Computed values

MoF6 adsorbed on the clean C54 TiSi2(001) surface, non-dissociative adsorption, θ = 0.64 nm⁻²; r2SCAN+rVV10 (remark: not checked against measurements; partly dissociated, with a bond stretched by over 18%; the thin slab distorts; the surface is metastable, as it has a lower form; at best metastable, as a reacted form is lower in r2SCAN+rVV10; a bond of the surface opens); adsorption energy (negative if bound) -3.59 eV
interstitial hydrogen in amorphous indium gallium zinc oxide (In:Ga:Zn = 1:3:6), -1 charge, hydroxyl H on an O linked to Zn at 1.95, 2.02, 2.30 Å, next O at 1.82 Å from H; r2SCAN (remark: a learned potential made the glass; this method's wavenumbers just missed their lab check); harmonic O-H stretch wavenumber 3505 cm-1; O-H bond length 0.974 Å; Bader charge of H 0.60 e
bare Mo(110), MoO2Br2 adsorbed on a full inhibitor layer of (dimethylamino)trimethylsilane (bound by SiMe3(NMe2) → SiC5H14N* + ½ H2; 2.0 per nm²), less one molecule per cell,, 1.54 nm² cell; transition-state theory on rev-vdW-DF2//r2SCAN+rVV10 (remark: not checked against measurements; with estimated vibrations); Arrhenius activation energy of molecular desorption (400 °C) 5.20 eV; log10 of the rate constant of molecular desorption in s⁻¹ (250 °C) -31.9; log10 of the rate constant of molecular desorption in s⁻¹ (400 °C) -20.7; log10 of the rate constant of molecular desorption in s⁻¹ (550 °C) -13.6
BeO (wurtzite), Zn content 33.3% of cation sites, zero external stress, random alloy modelled by one Be32Zn16O48 SQS, no domain walls; PBEsol (remark: not checked against measurements); piezoelectric constant e33 0.67 C/m²; piezoelectric constant e31 -0.39 C/m²; piezoelectric constant e15 -0.25 C/m²; piezoelectric constant e31,f of a clamped film -0.61 C/m²
Ti(HN(CH3)2)(NH2)Cp adsorbed on N/Ti-terminated TiN(100); r2SCAN+rVV10//rev-vdW-DF2 (remark: the same calculation in rev-vdW-DF2 missed its lab check); formation energy (against Ti(s), CH4(g), NH3(g) and H2(g)) 4.93 eV
Pca2_1 HfO2 (111) slab in vacuum (5 cation layers), polar axis along c, 1 NH3 adsorbed on each surface per 45 Å² cell; r2SCAN+rVV10 (remark: not checked against measurements; sensitive to the arrangement of H; the k-mesh can miss a band edge); ionisation energy (polarization's positive face) 3.86 eV; ionisation energy (polarization's negative face) 5.84 eV; electron affinity (polarization's positive face) 1.04 eV; electron affinity (polarization's negative face) 3.01 eV; calculated band gap (counting any surface states) 2.83 eV
reduced-density amorphous InGaZnO4 (ρ = 5.53 g cm⁻³), Ga atom (bonded to 4 O; 3.86 Å from the defect) at an O vacancy (charge 0; the missing O was bonded to 1 In, 1 Ga and 1 Zn; nearest metals Zn at 2.2 Å, In at 2.2 Å, Ga at 2.6 Å, Zn at 3.2 Å and Zn at 3.3 Å); LAK on r2SCAN geometries (remark: such values missed their lab check; a learned potential made the glass; it may ionize in a larger cell); quadrupole coupling C_Q of ⁷¹Ga 19.5 MHz
silicon, Pd at a substitutional site (Pd_{Si}), ground-state configuration in each charge state; r2SCAN (remark: one charge would lose its carrier to a band); transition level above valence band (+2/+1) -0.05 eV; pressure coefficient of the transition level's height above the valence band (+2/+1) -4 meV/GPa; pressure coefficient of the transition level's depth below the conduction band (+2/+1) -13 meV/GPa; vs experimental value: Si (Fd-3m): defect level above the valence band 0.14 eV (single crystal, for Pd, double donor, substitutional)
amorphous In-Ga-Zn oxide (In:Ga:Zn = 5:1:6), O atom (bonded to 1 In, 1 Ga and 2 Zn; 3.02 Å from the defect) at interstitial H (charge -1; as a hydroxyl; nearest metals Zn at 2.1 Å, In at 2.4 Å, Zn at 2.5 Å, Zn at 2.6 Å and Zn at 2.9 Å); HSE06 on r2SCAN geometries (remark: such values missed their lab check; a learned potential made the glass; the structure isn't a minimum in HSE06; it may ionize in a larger cell; metals trap two of the electrons, and in HSE06 such forms are almost never as stable as charge +1; includes a lasting rearrangement of the glass); quadrupole coupling C_Q of ¹⁷O -3.33 MHz
splitting of surface-bound CH3C(CH2)CH3 into surface-bound CH3C(CH)CH3 and one hydrogen adatom on the (001) face of beta-Mo2N terminated by molybdenum and nitrogen; harmonic transition-state theory on RPBE//rev-vdW-DF2; log10 of the forward rate constant in s⁻¹ (200 °C) 7.1; log10 of the forward rate constant in s⁻¹ (300 °C) 8.0; log10 of the forward rate constant in s⁻¹ (400 °C) 8.7; log10 of the backward rate constant in s⁻¹ (300 °C, per site at unit coverages) 7.4; log10 of the reaction probability per collision from the gas (300 °C) -8.6
adsorbate-free Ru(0001), surface Ru atom (bonded to 9 Ru, and to Cl and Mo of the adsorbate; 0.1 Å above the adsorbate-free surface's top heavy atom; one of 2 alike) beside intact adsorbed MoCl5, coverage 0.99 × 10¹⁴ cm⁻²; PBEsol ΔSCF on r2SCAN+rVV10 geometries (remark: its lab check passed, but had no case like this); core-level Ru 3d5/2 binding energy (from the Fermi level, calibrated to one measured line) 279.82 eV; core-level Ru 3d5/2 binding-energy shift (relative to the substrate's own line) -0.17 eV
alpha-aluminium oxide (R-3c), O self-interstitial (O_{i}), charge -1, spin 1/2, about C2 symmetry, nucleus: O with 4 Al at 1.82 to 1.99 Å, 2.16 Å from the atom with the most spin, mean of 2 alike; HSE06 (remark: this charge is never the stable one); isotropic ¹⁷O hyperfine coupling a -27.6 MHz; axial ¹⁷O hyperfine coupling b (A∥ = a + 2b) -6.98 MHz; quadrupole coupling eQVzz/h of ¹⁷O 2.11 MHz; field-gradient asymmetry η 0.72; net spin on the atom (in its Voronoi cell) 0.038 electrons; net s spin on the atom (in its PAW sphere) 0.003 electrons
amorphous SiO2 with 4.1 OH/nm², reaction O-H* + HfI4 → O-HfI3* + HI at a full inhibitor layer of bis(dimethylamino)dimethylsilane (bound by SiMe2(NMe2)2 + H* → SiC4H12N* + C2H7N; 2.1 per nm²), less one molecule per cell,, surface cell area 1.45 nm², p = 10 Pa; transition-state theory on ωB97M-V//r2SCAN+rVV10 (remark: not checked against measurements; an unconfirmed saddle; one patch of a glass that a learned potential made; the reference layer relaxed to a lower form; the separated products may be too high; the slab has a lower form; with estimated vibrations); log10 of the net rate per site in s⁻¹, ignoring competing reactions (150 °C) 3.8; log10 of the net rate per site in s⁻¹, ignoring competing reactions (250 °C) 3.5; log10 of the net rate per site in s⁻¹, ignoring competing reactions (350 °C) 2.8
OBO* dissociation to BO* + O* at the (211) surface of iridium; optB88-vdW//rev-vdW-DF2 (remark: the same calculation in rev-vdW-DF2 missed its lab check; the barrier may be too low, as DFT didn't follow the whole path); activation barrier from the adsorbed reactant 1.17 eV
bixbyite indium sesquioxide, O self-interstitial (O_{i}), charge 0, atom: O with 1 O at 1.50 Å and 3 In at 2.13 to 2.23 Å, bonded to the defect's own O; r2SCAN ΔSCF (remark: such values missed their lab check); core-level O 1s binding-energy shift (relative to the perfect crystal) 2.11 eV; initial-state part of the O 1s shift (relative to the perfect crystal) 1.73 eV; final-state (screening) part of the O 1s shift (relative to the perfect crystal) 0.38 eV
a-In–Ga–Zn–O with cation ratio In:Ga:Zn = 1:3:2, Ga atom (neighbours O at 1.83, 1.89 and 1.92 Å; H at 1.60 Å; nearest metal Zn at 2.81 Å; 1.6 Å from the defect) at an O vacancy holding two H (charge 0; as two H on metals; the missing O was bonded to 1 Ga and 3 Zn; nearest metals Ga at 1.8 Å, Zn at 2.0 Å, Zn at 2.2 Å, Zn at 2.2 Å and Ga at 3.0 Å); LAK on r2SCAN geometries (remark: such values missed their lab check; a learned potential made the glass); quadrupole coupling C_Q of ⁷¹Ga -17.9 MHz; field-gradient asymmetry η 0.59
the reaction Rh(acac)(cod)* → Rh(CH3C(O)CHC(CH2)O)(cod)* + H* on Rh(111) precovered with 2.5 CH3 per nm², 1.57 nm² cell, acac: acetylacetonate, cod: 1,5-cyclooctadiene; rev-vdW-DF2 (remark: the search may have missed a lower arrangement of the layer); C-H distance in the transition state (breaking bond) 1.41 Å; magnitude of the transition state's imaginary frequency (rigid slab) 708 cm-1; net Bader charge on the adsorbate in the transition state -0.31 e; zero-point correction to the forward barrier -0.15 eV
gas-phase dissociation GaMe(PH3)⁻ → Ga(PH3)⁻ + CH3; ωB97M-V//ωB97X-D3(BJ) (remark: not checked against measurements; a structure keeps a stray imaginary mode; more diffuse functions might bind the anion more; the ion is at best metastable); dissociation energy at 0 K 2.25 eV
interstitial H near the interface of amorphous SiO2 on amorphous InGaZnO4 (model 2), 2.0 Å into the amorphous SiO2 from interface 2, bonded to 1 O at charge +1, bonded to 1 Ga + 1 In at charge -1; HSE06 (remark: one site in one model; its depth differs with its charge); net spin moment (charge state -1) 0.00 μB; length of the H atom's shortest bond, to In (charge state -1) 1.805 Å; intrinsic atomic orbital (IAO) charge of the H atom (charge state -1) -0.22 e
orthorhombic LaRhGe2 (Cmcm), at the r2SCAN equilibrium geometry, lattice constants ordered c < a < b; PBEsol; product ρλ of resistivity and mean free path (constant mean free path, along a) 12.2 ×10⁻¹⁶ Ω m²; product ρλ of resistivity and mean free path (constant mean free path, along b) 41.8 ×10⁻¹⁶ Ω m²; product ρλ of resistivity and mean free path (constant mean free path, along c) 10.1 ×10⁻¹⁶ Ω m²; product ρλ of resistivity and mean free path (constant mean free path, from the conductivity's mean over directions) 14.6 ×10⁻¹⁶ Ω m²
indium zinc oxide (amorphous, 5 In per 1 Zn), Zn atom (bonded to 5 O at 1.93 to 2.41 Å), pristine, quenched model 1; r2SCAN (remark: such values missed their lab check; a learned potential made the glass); quadrupole coupling C_Q of ⁶⁷Zn 30.6 MHz; field-gradient asymmetry η 0.82
the gas-phase dissociative electron attachment e⁻ + FeOF → FeF + O⁻; B2GP-PLYP-D3(BJ)//ωB97X-D3(BJ) (remark: not checked against measurements; a ground state's spin is unsure); thermochemical threshold energy at 0 K 3.04 eV
GaN (wurtzite), Y content 16.7% of cation sites, zero external stress, random alloy modelled by one Ga40Y8N48 SQS, no domain walls; r2SCAN+rVV10 (remark: this method missed its lab check); piezoelectric constant d33 7.6 pm/V; piezoelectric constant d31 -3.5 pm/V; piezoelectric constant d15 -4.7 pm/V; piezoelectric constant d33,f of a clamped film (along c) 4.80 pm/V
amorphous In-Ga oxide (In:Ga = 3:1), In atom (bonded to 6 O; 3.31 Å from the defect) at an O vacancy holding two H (charge +2; as one H on metal and a hydroxyl; the missing O was bonded to 3 In; nearest metals In at 1.8 Å, In at 2.2 Å, In at 2.3 Å, In at 3.7 Å and In at 3.7 Å); LAK on r2SCAN geometries (remark: such values missed their lab check, which had only other elements; a learned potential made the glass); quadrupole coupling C_Q of ¹¹⁵In 160 MHz
cubic diamond (carbon), Fe at a substitutional site (Fe_{C}), charge q = 0, n_def = 1×10²⁰ cm⁻³; HSE06 (partly with r2SCAN force constants) + T-matrix and Boltzmann transport (remark: the same calculation in r2SCAN missed its lab check; from a small supercell, whose images affect the defect strongly); mean phonon-defect scattering rate (4 THz) 0.99 ns⁻¹; mean phonon-defect scattering rate (6 THz) 11 ns⁻¹; mean phonon-defect scattering rate (8 THz) 320 ns⁻¹; mean phonon-defect scattering rate (12 THz) 84 ns⁻¹; mean phonon-defect scattering rate (16 THz) 100 ns⁻¹; mean phonon-defect scattering rate (24 THz) 110 ns⁻¹
the intermediate in the aqueous cleavage of the Si-O bond of Si(OH)2(O⁻)-OSiH3 (a cluster model of SiO2 in an alkali) by HF, 3 further explicit waters, etchant at 1 mol/L, associative path; at this point: adduct; B3LYP-D4/C-PCM; Si-O distance (bond to the leaving group) 1.740 Å; Si-F distance (new bond) 1.765 Å; angle between the new bond and the bond to the leaving group 180 degrees
bare Cu(111) versus amorphous SiO2 with 4.1 OH per nm², initial uptake of pentakis(dimethylamido)tantalum after the inhibitor acetic acid (100 Pa; a layer with a one-molecule gap in each cell wherever it stays), precursor at 10 Pa; transition-state theory on r2SCAN+rVV10 (no better than guessing on published processes) (remark: this method missed its lab check on sticking probabilities; first steps on ideal surfaces, not a film's selectivity; one patch of a glass that a learned potential made; the slab has a lower form; this approach missed its lab check on selectivity; uptake on Cu(111) is rough; uptake on SiO2 is rough); log10 of the uptake rate on Cu(111) over that on SiO2 (150 °C) -12.6; log10 of the uptake rate on Cu(111) over that on SiO2 (250 °C) -9.7
dissociative attachment of a free electron to CrCl3 (gas phase, products CrCl2⁻ and Cl); CCSD(T)//ωB97X-D3(BJ) (remark: not checked against measurements; some of this molecule's thresholds have a large triples correction); thermochemical threshold energy at 0 K 0.44 eV
cubic ruthenium aluminide (Pm-3m), N trapped at a vacancy of Al, N with 1 Al and 4 Ru neighbors, one Ru leaving its site to form the antisite Ru_Al; r2SCAN (remark: rough, from a coarse k-mesh); relaxation volume 8.3 Å³
180° domain wall on the (10-10) plane in wurtzite BN, IDB*, zigzag orientation, biaxial strain ε = -2% in the plane normal to [0001]; PBEsol (remark: not checked against measurements; the path didn't fully converge); barrier for the whole wall to move one step 1666.7 mJ/m²
Co(PF3)(ads) → Co(ads) + PF3(ads) on Co(0001); harmonic transition-state theory on r2SCAN+rVV10//rev-vdW-DF2 (remark: the same calculation in rev-vdW-DF2 missed its lab check on barriers; no saddle, as the path falls straight to the products); log10 of the backward rate constant in s⁻¹ (300 °C, per site at unit coverages) 11.7
amorphous SiO2 with an orthorhombic HfO2(100) overlayer, O atom (bonded to 2 Si at 1.67 to 1.71 Å and 2 Hf at 2.47 to 2.52 Å; 0.3 Å into the amorphous SiO2 from the interface) in a stack; HSE06 ΔSCF (remark: atoms' shifts narrowly missed their lab check; one small model of the interface; includes this model's interface dipole); core-level O 1s binding-energy shift (relative to the mean line inside the orthorhombic HfO2) 2.49 eV